DFT results

crystal  symmetry  functional  ρ [g cm⁻³]  signed distance to the hull of all other phases (positive above) [meV/atom]  cohesion energy [eV atom⁻¹]
monoclinic Ag3In(PO4)2  C2/m, monoclinic  r²SCAN+rVV10  6.02  3  4.71